Simulation summary

With GW (G0W0@r2SCAN), we obtain for Ag2ZnO4 (I41/a) a computed band gap of 1.85 eV.
With DFT-PBEsol, we obtain for CSi3 (P-6m2) (biaxial ε∥ = +0.75%, (0001) plane) a computed band gap of 0.00 eV.
Calculations on Pb6ZnSe7 (I4/mmm) with DFT-HSE06 yield a computed band gap of 1.09 eV.
With DFT-HSE06, we obtain for Ga2GeTe4 (C2/m) a computed band gap of 0.00 eV.
Calculations on Ge4TaV (C2/m) with optB88-vdW yield a computed band gap of 0.00 eV.
Calculations on AlRh (P4mm) with HSEsol+SOC yield a computed band gap of 0.00 eV.
With LDA (VWN), we obtain for AlCuMo2 (I4/mmm) a computed band gap of 0.00 eV.
Calculations on Cr6PdPtN2 (Fm-3m) (+6.75% shear strain between [001] and [110]) with HSE12s yield a computed band gap of 0.00 eV.
Calculations on Si2S3O (C2) with DFT-HSE06 yield a computed band gap of 4.52 eV.
With HSEsol+SOC, we obtain for AlIn2MgSr2 (Cm) (under uniaxial strain of +1.5% in the [010] direction) a computed band gap of 0.00 eV.
With DFT-HSE06, we obtain for AlAsPTl (R3m) a computed band gap of 0.71 eV.
With evGW@r2SCAN, we obtain for ordered In0.2Al0.8P (Imm2) a computed band gap of 2.26 eV.
Calculations on Ag3Ti2 (C2/m) with DFT-HSE06 yield a computed band gap of 0.00 eV.
Calculations on Ca3Al2Te6 (R3) with DFT-HSE06 yield a computed band gap of 1.48 eV.
Calculations on ScIrFeGa (F-43m) with DFT-HSE06 yield a computed band gap of 0.00 eV.
With DFT-r2SCAN, we obtain for Al2MgSe4 (I-42m) a computed band gap of 2.69 eV.
Calculations on Au8HfScZn2 (P-1) with DFT-HSE06 yield a computed band gap of 0.00 eV.
With vdW-DF-C09, we obtain for berndtite (S2Sn) (P-3m1) a computed band gap of 0.85 eV. As measured, it has a band gap of 2.28 eV (single crystal, 300 K, indirect, XPS and IPES).
With B1WC, we obtain for ordered AlP0.625Sb0.375 (Pm) a computed band gap of 1.19 eV.
Calculations on MnNi4 (Immm) with DFT-PBEsol yield a computed band gap of 0.00 eV.
Calculations on H2NNa (P-42_1m) with r2SCAN+D3(BJ) yield a computed band gap of 3.25 eV.
With DFT-HSE06, we obtain for ordered AlP0.25As0.25Sb0.5 (Amm2) (lattice parameters set to Ga4PAsSb2 values) a computed band gap of 1.29 eV.
Calculations on La2Co2NiPtAs4 (C222) with TM yield a computed band gap of 0.00 eV.
Calculations on L12 CrPd3 (Pm-3m) ([110], [001] shear strain component = +6.75%) with mBEEF (remark: not the ground state) yield a computed band gap of 0.00 eV.